With r2SCAN meta-GGA, we obtain for N on O's site in amorphous In-Ga-Zn oxide (In:Ga:Zn = 1:3:2) (at an O site originally bonded to Ga at 1.84 Å, Zn at 1.88 Å, In at 2.22 Å) (remark: a learned potential made the glass; not checked against measurements, and a related check on crystals missed; a single hole may be bound too weakly; one site in one model) an E$_{CBM}$ - E(0/+) of 1.62 eV, an E$_{CBM}$ - E(−/0) of 1.01 eV, an E(0/+) - E$_{VBM}$ of 0.16 eV and an E(−/0) - E$_{VBM}$ of 0.77 eV.